r²SCAN+rVV10 predicts that HfCl4 adsorbed on GaAs(100)-(2×2), ending in As dimers with one H each (associative (non-dissociative) adsorption at 0.78 nm⁻²) has a shortest bond from adsorbate Hf to surface As of 2.95 Å and a largest change in Hf-Cl bond length on adsorption of 0.049 Å.